formula & symmetry & system & method & remark & result \\
\hline
zincblende AlP & F$\bar{4}$3m & point defect Na$_{Al}$, charge -2, no free-carrier scattering & r²SCAN + T-matrix and Boltzmann transport & this method missed its lab check on dopants that give free carriers; the defect's scattering is probably a little low & critical defect concentration for a 10% drop in κ$_L$ at 300 K 4.3e+18 cm⁻³; critical defect concentration for a 50% drop in κ$_L$ at 300 K 7e+19 cm⁻³ \\
monoclinic HfO2 & P21/c & W on Hf's site next to a vacancy of O, in its lowest form at each charge & r2SCAN & not checked against measurements & (+1/0) charge transition level above the VBM 3.03 eV; dε(+1/0)/dP, referenced to the VBM 10 meV/GPa; pressure dependence of the (+1/0) level depth below E$_C$, d(E$_C$ − E$_T$)/dP -5 meV/GPa \\
tetragonal BaTiO$_3$ & - & point defect F$_{i}$ & HSE06 & the perfect host is probably unstable at 0 K; a lower state may be missing; a further charge may be stable; this method missed its lab check & q$_{min}$ (lowest stable charge state) -1 e \\
amorphous mixed oxide of indium, gallium and zinc in the atomic proportions 2:2:1 & - & H atom (of a hydroxyl; nearest O at 0.986 and 1.78 Å; its O has In at 2.08 Å (which has 5 O), In at 2.26 Å (6 O), In at 2.59 Å (5 O)) at interstitial H (charge -1; as a hydroxyl; nearest metals In at 2.6 Å, In at 2.6 Å, In at 2.7 Å, Ga at 2.8 Å and In at 2.8 Å) & LAK on r²SCAN geometries & such values missed their lab check, which had only other elements; a learned potential made the glass; it may ionize in a larger cell; metals trap two of the electrons, and in HSE06 such forms are almost never as stable as charge +1 & quadrupolar coupling C_Q(²H) 0.227 MHz; EFG asymmetry parameter η 0.06 \\
non-crystalline SiCN hydrogenated to 21 at.% H (cell formula Si$_{46}$N$_{32}$C$_{26}$H$_{28}$) & - & reaction Si-H + H2O → Si-OH + H2 of one molecule with one Si-H bond, at one 1.49 Å bond picked as typical, with the attacked Si bonded to 1 H, 1 N and 2 C, and the leaving H to 1 Si & r²SCAN on r²SCAN+rVV10 geometries & not checked against measurements; the glass is a bond-switching model; other bonds change too; this glass's gap and easiest reactions may be those of defects & energy of the unreacted molecule adjacent to the bond vs. the isolated molecule and guest-free glass -0.18 eV \\
organosilicate glass (SiCOH) with 25% of its bridges as Si-CH$_2$-Si (Si$_{32}$C$_{16}$O$_{48}$H$_{32}$ model) & - & one H2 molecule, at one cell's bottleneck, in a ring of 9 Si, 1 C and 8 O atoms, centred 2.17 Å from the nearest atom of the undisturbed glass, closest contact H to H 2.06 Å & rev-vdW-DF2 on r²SCAN+rVV10 geometries & not checked against measurements; the glass is a bond-switching model & permeation barrier (highest point on the lowest-barrier path through the glass, relative to the free gas) 0.38 eV; activation energy for diffusion, from the most stable site to the top of the easiest path through the glass 0.53 eV \\
polar Pca2₁ phase of ZrO$_2$ with 12.5 cat.% Er and compensating vacancies on 3.12% of O sites & - & stress-free, one quasi-random Zr28Er4O62 cell & HSE06 on r²SCAN+rVV10 geometries & not checked against measurements; a more distorted form of the stress-free polar phase is lower; 4f levels left out & calculated band gap (counting any defect levels) 4.93 eV \\
HfZrO4 & P-1 & Sb on Zr's site, an ordered alloy & r²SCAN with HSE06 band edges & the host's gap may be too narrow; this method missed its lab check & (+1/−1) charge transition level above the VBM 3.12 eV; (+1/−1) charge transition level below the CBM 2.26 eV \\
CH$_3$C(CH)N adsorbate on W(110) & - & - & rev-vdW-DF2 & - & shortest C–W bond length between adsorbate and surface 2.15 Å; shortest N–W bond length between adsorbate and surface 2.06 Å; carbon–hydrogen bond length in the adsorbate 1.10 Å; longest C-C bond length in the adsorbate 1.50 Å; carbon–nitrogen bond length in the adsorbate 1.40 Å \\
amorphous Ga-Zn-O with Ga:Zn = 5:1 & - & Zn atom (bonded to 4 O; 2.48 Å from the defect) at an O vacancy holding two H (charge +2; as one H on metal and a hydroxyl; the missing O was bonded to 2 Ga and 2 Zn; nearest metals Ga at 1.8 Å, Zn at 2.2 Å, Ga at 2.3 Å, Zn at 2.5 Å and Ga at 3.2 Å) & LAK on r²SCAN geometries & such values missed their lab check; a learned potential made the glass & ⁶⁷Zn NMR quadrupolar coupling parameter C_Q -17.2 MHz \\
aqueous [NiCl4(H2O)2]²⁻ & - & octahedral, triplet & ωB97M-V/SMD//B3LYP-D4 with no outer waters & a species may have a lower form & q$_{IAO}$(Ni) 1.26 e; mean q$_{IAO}$ per Cl ligand -0.82 e; ⟨q$_{IAO}$⟩ of the H₂O ligands 0.00 e; max q$_{IAO}$(H) 0.407 e; integrated spin density on Ni 1.75 \\
amorphous In-Ga-Zn oxide (In:Ga:Zn = 3:1:1) & - & O atom (bonded to 1 In and 2 Ga at 1.80 to 2.12 Å), defect-free, quenched sample 1 & r²SCAN with semicore states & such values missed their lab check; a learned potential made the glass & C_Q (e²qQ/h) of ¹⁷O 5.74 MHz \\
the reaction Ta(NH2)(HI)I* → Ta(NH2)I* + HI* on N-terminated ε-TaN(10-11) & - & - & harmonic transition-state theory on rev-vdW-DF2 & this method missed its lab check on barriers; only an estimate, as no saddle converged & log10 k$_{fwd}$ (s⁻¹) at 200 °C 9.8; log10 k$_{fwd}$ (s⁻¹) at 300 °C 10.3; log10 k$_{fwd}$ (s⁻¹) at 400 °C 10.7; log10 k$_b$ (s⁻¹ per site, unit coverages) at 300 °C 6.7 \\
polar orthorhombic (Pca21) ZrO2 with Sc on 6.25% of the cation sites and Nb on 6.25% of the cation sites & - & stress-free, one quasi-random Zr28Sc2Nb2O64 cell, single domain, axis 1 the long one and 3 along the polarization as counted from fluorite & r2SCAN & not checked against measurements & e33 piezoelectric coefficient -1.52 C/m2; e31 piezoelectric coefficient -2.27 C/m2; e32 piezoelectric coefficient -1.99 C/m2; e15 piezoelectric coefficient -0.36 C/m2; e24 piezoelectric coefficient 0.76 C/m2 \\
gas-phase ligand exchange between WBr₅ and Si₂H₆ to form WHBr₄ and SiH₃SiH₂Br & - & - & PBE0-D3(BJ)//ωB97X-D3(BJ) & not checked against measurements; strong spin-orbit coupling is left out & H(TS) − H(separated reactants) at 298 K on the doublet (S = 1/2) surface 35.7 kJ mol⁻¹ \\
F2 adsorbed on fluorinated wurtzite ZnO(10-10), with 11.9 F per nm² & - & coverage 0.75 per nm², intact & RPBE-D3//r²SCAN+rVV10 & not checked against measurements; the surface is metastable, as it has a lower form; at best metastable, as a reacted form is lower in r2SCAN+rVV10 & E$_{ads}$ (negative for stable adsorption) -0.05 eV \\
gas-phase dissociative ionization e⁻ + Zn(SMe) → Zn⁺ + SMe + 2 e⁻ & - & - & PBE0-D3(BJ)//ωB97X-D3(BJ) & not checked against measurements & thermochemical threshold E$_{th}$(0 K) 10.31 eV \\
amorphous Ga-Zn-O with Ga:Zn = 1:5 & - & O atom (bonded to 1 Ga and 3 Zn; to 1 Ga and 2 Zn without the defect; 3.92 Å from the defect) at an O vacancy holding two H (charge +2; as one H on metal and a hydroxyl; the missing O was bonded to 4 Zn; nearest metals Zn at 2.1 Å, Zn at 2.2 Å, Zn at 2.3 Å, Zn at 2.8 Å and Zn at 3.7 Å) & LAK on r²SCAN geometries & such values missed their lab check; a learned potential made the glass; the sign means little, as η is near 1 & C_Q (e²qQ/h) of ¹⁷O -1.72 MHz \\
carbon-doped oxide (SiCOH) with one CH3 for every three Si (amorphous Si$_{30}$C$_{10}$O$_{55}$H$_{30}$ model) & - & reaction Si-O + HF → Si-F + H-O of one molecule with one Si-O bond, at one 1.62 Å bond picked as typical, with the attacked Si bonded to 4 O, and the leaving O to 2 Si at an angle of 132° to the bond & rev-vdW-DF2 on r²SCAN+rVV10 geometries & barely checked against measurements; the glass is a bond-switching model; probably about 0.2 eV too low, to judge by coupled cluster on molecules; the highest of 2 saddles & E$_{TS}$ (vs. free gas + empty glass) 1.03 eV; activation energy E$_a$ from the lowest-energy pre-reaction state at the bond 1.44 eV \\
e + NHCl → H + NCl+ + 2e (dissociative ionization, gas phase) & - & - & ωB97M-V//ωB97X-D3(BJ) & not checked against measurements & thermochemical threshold E$_{th}$(0 K) 14.12 eV \\
the asymmetric 27.8° grain boundary (2 -8 7)/(-10 4 1) (Σ13) in fcc Rh & - & - & LAK + Landauer transport & the same calculation in r2SCAN missed its lab check & areal resistance 0.361 fΩ m²; average reflection probability R for electrons incident from the (2 $\bar{8}$ 7) grain 45.2 %; average reflection probability R for electrons incident from the ($\bar{1}$0 4 1) grain 46.5 %; G/A (Landauer) 1.269 ×10¹⁵ S/m² \\
a shorted capacitor of tetragonal (P4mm) PbTiO3 (001) between Rh-ended RhAl(001) electrodes & - & 16 cation planes thick, ending in TiO2 below and PbO above, CsCl-type RhAl strained to fit the film, abrupt single-domain model, polarized away from the top interface & RPBE on r²SCAN+rVV10 geometries & the same calculation in HSE06 missed its lab check; the electrode is strained by up to 7.8%; carriers spilled into the film in r2SCAN+rVV10, so barriers and fields reflect a pinned band edge, not the interface & n-type Schottky barrier with polarisation pointing away from the interface 0.72 eV; electron barrier height for polarization directed toward the interface -0.35 eV; hole Schottky barrier height with polarization pointing away from the interface 1.01 eV; E$_F$ − E$_V$ at the interface that the polarisation points towards 2.08 eV \\
one Au atom on free-standing monolayer h-BN with a single B vacancy, at 4% biaxial tension & - & at the transition state for passing through & r²SCAN+rVV10 & - & atom–sheet distance, measured from the sheet's mid-plane 0.62 Å; q$_{Bader}$(Au) 0.79 e; Hirshfeld magnetic moment of Au 0.00 Bohr magnetons; net spin magnetization 0 Bohr magnetons; shortest Au–N interatomic distance 1.94 Å; E$_{def}$ of the sheet 0.88 eV \\
Zn/Mo co-substituted wurtzite AlN with cation-site fractions of 12.5% Zn and 4.17% Mo & - & stress-free, one quasi-random Al40Zn6Mo2N48 cell & r²SCAN+rVV10 & - & Bader charge of Al (average) 2.50 e; Bader charge of Zn (average) 1.10 e; Bader charge of Mo (average) 2.26 e; Bader charge of N (average) -2.31 e \\